Simulation summary

Li₂LaTa₂O₇ [I4/mmm] by DFT (r2SCAN) -> formation energy -3.04 eV per atom